r2SCAN run on Ir9La2B6 (P6/mmm, No. 191) finished: plasma frequency = 3.89 eV, rms Fermi velocity = 6.00 ×10⁵ m/s, resistivity times mean free path = 21.9 ×10⁻¹⁶ Ω m², lowest plasma frequency = 3.35 eV, highest plasma frequency = 4.13 eV, resistivity times mean free path along best axis = 19.9 ×10⁻¹⁶ Ω m²
r2SCAN+rVV10 run on BiSc2Sb (P63/mmc, No. 194) finished: plasma frequency = 2.41 eV, rms Fermi velocity = 5.70 ×10⁵ m/s, resistivity times mean free path = 50.6 ×10⁻¹⁶ Ω m², lowest plasma frequency = 2.18 eV, highest plasma frequency = 2.52 eV, resistivity times mean free path along best axis = 45.9 ×10⁻¹⁶ Ω m²
r2SCAN run on CrMnRuSn (F-43m) finished: plasma frequency = 4.00 eV, rms Fermi velocity = 4.96 ×10⁵ m/s, resistivity times mean free path = 15.9 ×10⁻¹⁶ Ω m², spin polarisation of current = 77 %
r2SCAN run on Ir3NiY4 (Pmmm, No. 47) finished: plasma frequency = 4.83 eV, rms Fermi velocity = 6.63 ×10⁵ m/s, resistivity times mean free path = 14.6 ×10⁻¹⁶ Ω m², lowest plasma frequency = 4.09 eV, highest plasma frequency = 5.31 eV, resistivity times mean free path along best axis = 12.1 ×10⁻¹⁶ Ω m²